Computed values

At the rev-vdW-DF2 level, the decomposition of surface-bound CH₄ to surface-bound CH₃ and H on Ru(0001) with 5.9 coadsorbed I atoms per nm² (surface cell area 1.02 nm²) (remark: this method missed its lab check on clean surfaces' barriers) shows a transition-state energy relative to the adsorbed reactant of 0.76 eV, a reverse barrier referenced to the products adsorbed separately of 0.51 eV, a transition-state energy referenced to the vapor-phase reactant of 0.54 eV and a transition-state energy relative to that on the clean surface, both referenced to the gas phase of 0.02 eV.

According to RPBE//rev-vdW-DF2, MoO₂Br(ads) → MoOBr(ads) + O(ads) on the Mo(110) surface (remark: the saddle has no imaginary mode on a rigid slab; the saddle is mainly another motion than the bond's breaking) has a transition-state energy relative to the adsorbed reactant of 0.35 eV.

At the optB88-vdW//rev-vdW-DF2 level, the formation of Rh(Me-amd)* and O* from RhO(Me-amd)* on the (111) surface of rhodium (Me-amd: N,N'-dimethylacetamidinate) (remark: the same calculation in rev-vdW-DF2 missed its lab check) shows a transition-state energy relative to the adsorbed reactant of 0.34 eV.